Computed values

Task: estimate the HSE06 hybrid DFT result for a (11-20) slab of MgCd3Se3Te (P3m1) (6.5 Å thin film).
Answer: VBM depth below vacuum 6.2 eV

Q: What does PET-OMat-S (machine-learned potential) give for a (100) slab of SrFeB (P4/nmm) (9.2 Å thin film)?
A: The surface energy σ is 1.1 J m-2.

Task: estimate the HSE06 hybrid DFT result for ScHfRhCo (F-43m).
Answer: density of states within about 0.2 eV of the Fermi energy 0.302 states/eV per atom, spin polarization ratio near the Fermi energy 64.37 % and highest spin moment of any atom 1.696 μ_B

Q: What does GFN1-xTB (tight binding) give for a P dopant on a S site (P_S) (6-fold site) in Nb3S4 (P63/m) (on 1 of 16 sublattice sites)?
A: The density of states within about 0.4 eV of the Fermi energy is 0.950 states/eV per atom.

Q: What does DFT (PBEsol) give for Hf2Ru6C (Fm-3m)?
A: The density of states within about 0.4 eV of the Fermi energy is 1.031 states/eV per atom.

Task: estimate the DFT-LDA result for HfZr3S8 (R-3m).
Answer: hole effective mass m_h* harmonically averaged over directions 0.641 m_0, modulus of rigidity (Hill average) 19.51 GPa, isotropic Young's modulus in the Voigt–Reuss–Hill (VRH) scheme 50.57 GPa, C11 146.5 GPa and C12 31.08 GPa

Task: estimate the DFT (PBEsol) result for Er substituting for Sc in thortveitite (Sc2Si2O7) (C2/m) (1 in 8).
Answer: net spin magnetic moment per cell 3 μ_B and highest spin moment of any atom 2.874 μ_B

Q: What does HISS give for the (11-20) surface of RbGdO2 (R-3m) (3.5 Å film)?
A: The calculated E_g is 3.7 eV.